| Crystal | Symmetry | Case | Method | Remark | Result |
|---|---|---|---|---|---|
| the gas-phase abstraction Ir(EtCp)(chd) + CH3 → Ir(cyclo[C(CHCH3)CHCHCHCH])(chd) + CH4 | - | chd: 1,3-cyclohexadiene | ωB97X-D3(BJ) | - | activation entropy at 298 K and 1 bar (from separated reactants, doublet path) -136.7 J/(mol K); zero-point contribution to the activation enthalpy (from separated reactants, doublet path) -3.6 kJ/mol |
| α-quartz silicon dioxide | P3_221, no. 154 | vacancy–vacancy defect pair (VO–VSi), charge +1, spin 1/2, about C1 symmetry, nucleus: Si with 4 O at 1.57 to 1.90 Å, 1.9 Å from the atom with the most spin | HSE | this charge is never the stable one; the isotropic part lacks core polarization | principal ²⁹Si hyperfine value (smallest in size) 8.86 MHz; principal ²⁹Si hyperfine value (middle in size) 11.8 MHz; principal ²⁹Si hyperfine value (largest in size) 12.2 MHz |
| α-arsenic selenide | - | As-site Al (AlAs), 4e position, CN = 3 (Se), average neighbour distance 2.42 Å | HSE | a further charge may be stable; a charge may not be stable; a lower state may be missing | lowest stable charge -2 e |
| gaseous Ru(CO)4(PH3) | - | name: tetracarbonyl(phosphine)ruthenium | binary-encounter-Bethe (BEB) theory on Hartree-Fock orbitals with an ωB97M-V threshold | not checked against measurements; Hartree-Fock's electronic state may differ from DFT's | total electron-impact ionization cross section at 8 eV 0.0270 Å²; total electron-impact ionization cross section at 10 eV 0.546 Å²; total electron-impact ionization cross section at 12 eV 1.23 Å²; total electron-impact ionization cross section at 15 eV 2.48 Å²; total electron-impact ionization cross section at 20 eV 5.58 Å²; total electron-impact ionization cross section at 30 eV 11.7 Å² |
| wurtzite GaN | P63mc | N on Ga's site, in its lowest form at each charge | HSE | not checked against measurements | change in formation energy at a hydrostatic volume change of -1.5% (charge +1, Fermi level at the valence band top) -148 meV; change in formation energy at a hydrostatic volume change of +1.5% (charge +1, Fermi level at the valence band top) 125 meV; change in formation energy at -2% biaxial strain in the (001) plane (charge +1, Fermi level at the valence band top) -632 meV; change in formation energy at -1% strain under uniaxial stress along [100] in the most favourable orientation (charge +1, Fermi level at the valence band top) -66 meV; change in formation energy at +1% strain under uniaxial stress along [100] in the most favourable orientation (charge +1, Fermi level at the valence band top) 133 meV |
| HfF4(100) | - | reaction Hf(CH3COO)2* + 2 F* → Hf vacancy + HfF2(CH3COO)2(g) at a top Hf atom (originally bonded to 6 F), 1.52 nm² cell | RPBE//r²SCAN+rVV10 | not checked against measurements | desorption energy of the etch product 0.84 eV |
| adsorbed MoO2Br2 + adsorbed H → adsorbed MoO2Br + adsorbed HBr on Si-terminated tetragonal MoSi2(112) | - | - | r²SCAN+rVV10//rev-vdW-DF2 | this method puts whole depositions too far uphill; the surface itself rearranges | reaction energy (each species adsorbed separately) 0.69 eV |
| adsorbed WCl2 + adsorbed H → adsorbed WCl + adsorbed HCl on Si-terminated tetragonal WSi2(112) | - | - | rev-vdW-DF2 | this method puts whole depositions too far uphill | reaction energy (each species adsorbed separately) 1.46 eV |
| N_O in amorphous Ga-Zn oxide (Ga:Zn = 1:5) | - | where the host O had one 1.81 Å bond to Ga and two bonds to Zn of 1.86 and 1.92 Å | r²SCAN | a learned potential made the glass; not checked against measurements, and a related check on crystals missed; a single hole may be bound too weakly; one site in one model; includes a lasting rearrangement of the glass | transition level below conduction band (+1/0) 0.26 eV; transition level above valence band (+1/0) 1.06 eV |
| bare Cu(111) | - | NH3 adsorbed on a full inhibitor layer of acetylacetone (enol) (bound by Hacac → C5H7O2* + ½ H2; 2.7 per nm²), 1.48 nm² cell | transition-state theory on rev-vdW-DF2//r²SCAN+rVV10 | r2SCAN+rVV10 missed its lab check on layers' densities and losses; includes a rearrangement of the surface | Arrhenius activation energy of molecular desorption (250 °C) 0.41 eV; log10 of the rate constant of molecular desorption in s⁻¹ (150 °C) 11.7; log10 of the rate constant of molecular desorption in s⁻¹ (250 °C) 12.7 |
| substitutional Si on the B site next to V_N in suspended monolayer h-BN | - | - | HSE | such values missed their lab check | transition level above valence band (+2/+1) -1.12 eV; transition level relative to the vacuum level (+2/+1) -7.69 eV; transition level above valence band (+1/0) 1.04 eV; transition level relative to the vacuum level (+1/0) -5.53 eV; transition level above valence band (0/-1) 4.87 eV; transition level relative to the vacuum level (0/-1) -1.70 eV |
| gaseous GaF2 | - | name: gallium difluoride | CCSD(T)//ωB97X-D3(BJ) | not checked against measurements | vertical ionization energy 10.44 eV; adiabatic ionization energy 9.23 eV; vertical electron affinity 2.50 eV; adiabatic electron affinity 2.90 eV; anion vertical detachment energy 3.39 eV |
| Mo(NH)F4_ads → MoF4_ads + NH_ads on Mo2N(001) (β phase, Mo/N surface termination) | - | - | rev-vdW-DF2 | - | Mo-N distance in the transition state (breaking bond) 2.40 Å; magnitude of the transition state's imaginary frequency (rigid slab) 52 cm-1; net Bader charge on the adsorbate in the transition state -1.73 e; zero-point correction to the forward barrier -0.04 eV |
| α-NbPd3 | - | single-crystalline, specularity parameter p = 0, average over crystal orientations | r²SCAN + a Boltzmann size-effect model | not checked against measurements; its bulk resistivity comes from a calculation that missed its lab check | square-wire resistivity at 295 K (5 nm wide) 44.1 μΩ cm; square-wire resistivity at 295 K (10 nm wide) 29.1 μΩ cm; square-wire resistivity at 295 K (20 nm wide) 21.3 μΩ cm; square-wire resistivity at 295 K (50 nm wide) 16.7 μΩ cm |
| 4H-silicon carbide | - | Si-site Cr (CrSi), 4H polytype, charge -2, spin 2, on the quasi-cubic site of Si, about C3v symmetry, nucleus: C with 3 Si at 1.81 to 1.83 Å and 1 Cr at 2.07 Å, 2.07 Å from the atom with the most spin, mean of 3 alike | DD-PBE0 on HSE06 geometries | - | isotropic ¹³C hyperfine coupling a -9.50 MHz; axial ¹³C hyperfine coupling b (A∥ = a + 2b) -0.73 MHz; net spin on the atom (in its Voronoi cell) 0.025 electrons |
| α-AlF3(01-12) at its fivefold site | - | reaction Al(C2H5)2* + F* + Zn(C2H5)2(g) → Al(C2H5)3* + ZnF(C2H5)(g) at a top Al atom (originally bonded to 5 F), 1.92 nm² cell | RPBE//r²SCAN+rVV10 | not checked against measurements; a state may be metastable | reaction energy of the ligand's uptake 0.91 eV |